Calculated properties

| compound | space group | system | method | remark | result |
|---|---|---|---|---|---|
| Ag₂GaGeO₆Y | No. 5 | cell parameters taken from Ag₂InGaGeO₆ | GGA-PBEsol | - | median energy of the optical transitions 7.139 eV |
| Al₈P₅Sb₃ | No. 38 | - | mBJ | - | calculated band gap 1.30 eV |
| Fe₂O₉RuSr₃ | No. 164 | biaxially strained by +1% in the (11-20) plane | GGA-PBEsol | - | magnetic moment 0.65 μB per atom |
| PbZrP2O8 | C2/m | on the lattice of BaZrP2O8 | HSE | - | mean distance to the nearest neighbour 1.672 Å; mean distance from the Pb site to its 6 nearest neighbours 2.791 Å |
| Pd₃Se₄ | No. 12 | - | r²SCAN | - | shortest distance from Pd to its first shell of neighbours 2.530 Å; longest distance from Pd to its first shell of neighbours 2.943 Å |
| tetramanganese nitride (Mn₄N) | No. 221 | - | SevenNet-0 (machine-learned potential) | - | shear modulus (Hill average) 61.15 GPa; Young's modulus (Hill average) 169.4 GPa; elastic constant C11 350.7 GPa; elastic constant C12 192.6 GPa; elastic constant C44 51.44 GPa; Poisson's ratio (Hill average) 0.385 |
| MnPbSr | No. 129 | - | PBEsol+SOC | not the ground state | density of states within about 0.2 eV of the Fermi level 0.836 states/eV per atom; largest spin moment on one atom 3.769 μB; largest orbital moment on one atom, in size 0.062 μB |
| Sc₄SeZr | No. 15 | - | MACE-MPA-0 (machine-learned potential) | without LO-TO splitting | highest zone-center phonon 277 cm⁻¹ |